Calculated properties

PBE0-D3(BJ)/SMD//B3LYP-D4 predicts that the aqueous cleavage of the Si-O bond of Si(CH3)3-OSiH3 (a cluster model of a low-k organosilicate) by water (helped by HF) (3 further explicit waters, etchant at 1 mol/L, direct path with no adduct) (remark: this method missed its lab check) has a ΔG‡ at 25 °C (maximum rise in G from the reactants or any prior minimum) of 111.7 kJ/mol and a log10 k (Eyring, per bond, k in s⁻¹, 25 °C, 1 M etchant) of -6.8. LC-ωPBE-D3(BJ)/SMD//B3LYP-D4 predicts that Si–N bond rupture upon H3PO4 attack on the silicon nitride model compound Si(OH)3-NHSiH3 in aqueous media (1 M etchant, 3 more waters treated explicitly, associative channel) (remark: this method missed its lab check; ωB97M-V's Si-N barriers are far below those from measured etch rates) has a ΔG‡ at 25 °C (maximum rise in G from the reactants or any prior minimum) of 43.8 kJ/mol and a log10 k (Eyring, per bond, k in s⁻¹, 25 °C, 1 M etchant) of 5.1. PBE0-D3(BJ)/SMD//B3LYP-D4 gives the aqueous cleavage of the Si-O bond of Si(OSiH3)F2-OSiH3 (a cluster model of SiO2) by water (helped by H2SO4) (3 further explicit waters, etchant at 1 mol/L, its parts already together, associative path) (remark: this method missed its lab check) a ΔG‡ at 25 °C (maximum rise in G from the reactants or any prior minimum) of 64.4 kJ/mol and a log10(k_Eyring/s⁻¹) per bond at 25 °C with 1 mol/L pre-associated etchant of 1.5. r²SCAN-D4/SMD//B3LYP-D4 predicts that the aqueous cleavage of the Al-N bond of Al(OH)2(H2O)-NHAl(OH)2(H2O) (a cluster model of AlN) by acid hydrolysis with H3O⁺ (3 further explicit waters, etchant at 1 mol/L, hydrolysis) (remark: this method missed its lab check; the metal has fewer neighbors than in many solids, so may react far more easily than its film; the metal may hold too few waters; ωB97M-V's barriers on metals are below measured ones; forms with a further bridge, which can be much lower, were left out) has a ΔG‡ at 25 °C (maximum rise in G from the reactants or any prior minimum) of 58.7 kJ/mol and a log10 k (Eyring, per bond, k in s⁻¹, 25 °C, 1 M etchant) of 2.5.